Calculated properties

Calculations on half-Heusler CdLiSb with r²SCAN+rVV10 yield a vibrational Helmholtz free energy at 50 K of 27 meV/atom, a vibrational Helmholtz free energy at 100 K of 21 meV/atom, a vibrational Helmholtz free energy at 200 K of -3 meV/atom, a vibrational Helmholtz free energy at 298 K of -37 meV/atom, a vibrational Helmholtz free energy at 600 K of -187 meV/atom and a vibrational Helmholtz free energy at 1000 K of -444 meV/atom.
With r²SCAN+rVV10, we obtain for Ag4MnTe4 (I-42m) a vibrational Helmholtz free energy at 50 K of 16 meV/atom, a vibrational Helmholtz free energy at 100 K of 6 meV/atom, a vibrational Helmholtz free energy at 200 K of -27 meV/atom, a vibrational Helmholtz free energy at 298 K of -72 meV/atom, a vibrational Helmholtz free energy at 600 K of -254 meV/atom and a vibrational Helmholtz free energy at 1000 K of -557 meV/atom.
With r2SCAN meta-GGA, we obtain for IrNa4O4 (I4/m, #87) a vibrational Helmholtz free energy at 50 K of 54 meV/atom, a vibrational Helmholtz free energy at 100 K of 52 meV/atom, a vibrational Helmholtz free energy at 200 K of 41 meV/atom, a vibrational Helmholtz free energy at 298 K of 21 meV/atom, a vibrational Helmholtz free energy at 600 K of -79 meV/atom and a vibrational Helmholtz free energy at 1000 K of -268 meV/atom.
Calculations on PtCuF6 (Cc, #9) with r2SCAN meta-GGA yield a vibrational Helmholtz free energy at 50 K of 56 meV/atom, a vibrational Helmholtz free energy at 100 K of 53 meV/atom, a vibrational Helmholtz free energy at 200 K of 42 meV/atom, a vibrational Helmholtz free energy at 298 K of 21 meV/atom, a vibrational Helmholtz free energy at 600 K of -78 meV/atom and a vibrational Helmholtz free energy at 1000 K of -267 meV/atom.